DFT results

tantalum cobalt telluride TaCoTe2 in P21/c, 2D form, number of layers: 2
functional: r2SCAN+rVV10
theoretical band gap: 0.00 eV

V-Cr compound V11Cr in Cmmm, (010) slab, 6.3 Å thick
functional: HSEsol
remark: doubtful: it includes the strain energy of another functional's geometry
surface energy: 2.92 J/m²

Pt-Cu-Al compound Pt2CuAl in P4/mmm
functional: r2SCAN+D3(BJ)
density of states within about 0.4 eV of the Fermi level: 0.202 states/eV per atom

Ge6SnSi3C6 in Pm
functional: AK13
theoretical band gap: 0.73 eV